Compound & Symmetry & System & Method & Remark & Surface energy [J/m²] \\
\hline
(001) Zr$_2$TiO$_6$ surface & #136 & 14.1 Å thick film & HSE06 & - & 1.98 \\
(10-10) HfTiInN surface & #164 & 8.2 Å thick film & optB88-vdW & doubtful: it includes the strain energy of another functional's geometry & 2.24 \\
(100) Ba$_2$Pt$_2$In surface & #15 & 10.1 Å thick film & MACE-MPA-0 (machine-learned potential) & - & 0.44 \\
(11-20) Sr$_2$PtAl surface & #160 & 4.3 Å thick film & MS-B86bl & doubtful: it includes the strain energy of another functional's geometry & 0.56 \\
ScMoB2 & Amm2 & (010) surface, 9.7 Å film & PBEsol & - & 3.35 \\
(100) ordered Hg$_{0.4}$Zn$_{0.6}$Te surface & #119 & 6.6 Å thick film & LDA & doubtful: it includes the strain energy of another functional's geometry & 0.45 \\
(110) Sc$_6$S$_5$ surface & #12 & 15.5 Å thick film & HSE06 & doubtful: it includes the strain energy of another functional's geometry & 1.16 \\
(001) MoSi$_2$O$_6$ surface & #15 & 4.9 Å thick film & PBEsol & - & 1.84 \\
(101) Sc$_2$Sb surface & #129 & 3.7 Å thick film & LDA & doubtful: it includes the strain energy of another functional's geometry & 1.58 \\
(110) Hf$_2$FeIn surface & #123 & 4.3 Å thick film & PBEsol & - & 1.53 \\
Ga5PAs4 & Imm2 & (100) surface, 4.0 Å film & PBEsol+D3(BJ) & doubtful: it includes the strain energy of another functional's geometry & 0.88 \\
(010) Cu$_3$BiSe$_4$ surface & #31 & 13.7 Å thick film & r²SCAN & - & 0.28 \\
(10-10) Fe$_3$Sn surface & #194 & 9.3 Å thick film & MACE-MPA-0 (machine-learned potential) & - & 1.10 \\
(010) In$_2$Ga$_3$As$_3$Sb$_2$ surface & #8 & 4.2 Å thick film & PET-OMat-S (machine-learned potential) & - & 0.35 \\
AgCu5Zn4 & P4/mmm & (101) surface, 5.7 Å film & HSE06 & doubtful: it includes the strain energy of another functional's geometry & 1.29 \\
(10-10) Ca$_3$Pd$_2$In$_3$Ge surface & #189 & 6.6 Å thick film & PBEsol & - & 0.97 \\
(100) ScTaO$_4$ surface & #31 & 7.8 Å thick film & sX-LDA & doubtful: it includes the strain energy of another functional's geometry & 0.70 \\
YTi2Co2 & I4/mmm & (100) surface, 12.3 Å film & r2SCAN+rVV10 & - & 2.17 \\
(010) Cs$_2$AgNbS$_4$ surface & #70 & 10.6 Å thick film & HSE06 & - & 0.20 \\
(001) SrIn$_2$Bi surface & #59 & 15.2 Å thick film & r²SCAN & - & 0.49 \\
(110) LaScPd$_2$ surface & #123 & 11.9 Å thick film & WC & doubtful: it includes the strain energy of another functional's geometry & 1.02 \\
(110) PrAlGe surface & #109 & 4.4 Å thick film & MACE-MPA-0 (machine-learned potential) & - & 0.99 \\
(110) AgCuSn surface & #216 & 10.7 Å thick film & HSE06 & doubtful: it includes the strain energy of another functional's geometry & 0.83 \\
(100) Cd$_2$SnSiP$_4$ surface & #82 & 14.4 Å thick film & r²SCAN & - & 0.90 \\